Calculated properties

| Formula | Symmetry | System | Functional | Remark | Result |
|---|---|---|---|---|---|
| trigonal Ba₃LaTa₂O₉ | P3̄m1 | tantalum-site titanium (TiTa), 1 in 6 | r²SCAN | - | substitutional energy -1.6 eV |
| orthorhombic Bi₂SeO₆ | Ccce | - | HSE06 | - | calculated band-gap energy 3.6 eV |
| Ti2Pd3 | Cmcm | (010) surface, 7.0 Å film | PBEsol | - | work function Φ 4.4 eV |
| tetragonal BaMgZnGa₂ | I4̄m2 | (100)-oriented surface, 4.5 Å film | PBEsol | - | calculated band-gap energy 0.0 eV |
| Hf2Zr3N4 | P-3m1 | (10-10) surface, 11.1 Å film | SevenNet-l3i5 (machine-learned potential) | - | specific surface energy 1.9 J m⁻² |
| full-Heusler MgPd₂Sb | - | (110)-oriented surface, 9.1 Å film | r²SCAN+SOC | - | specific surface energy 0.7 J m⁻² |
| orthorhombic V₄NiGa | Cmmm | - | LDA | - | calculated band-gap energy 0.0 eV |
| Ti₂GaC MAX phase | - | - | SevenNet-l3i5 (machine-learned potential) | - | cell volume per atom 14 Å³/atom |
| cubic HfPo | Fm3̄m | (001)-oriented surface, 11.9 Å film | r²SCAN | - | average nearest-neighbor distance 2.991 Å; vertical distance between the film's topmost and bottommost nuclei 11.12 Å; smallest interatomic separation 2.990 Å |
| tetragonal ScRh₂Ni | P4/mmm | nickel-site copper (CuNi), 1 in 8 | optB88-vdW | doubtful: it includes the strain energy of another functional's geometry | substitutional energy 0.1 eV |
| Al2AsSb | P3m1 | (11-20) surface, 8.3 Å film | HSE06 | - | average nearest-neighbor distance 2.506 Å; vertical distance between the film's topmost and bottommost nuclei 7.154 Å; smallest interatomic separation 2.396 Å |
| FeAl6Si2 | P-62m | - | HSE06 | - | calculated band-gap energy 0.0 eV |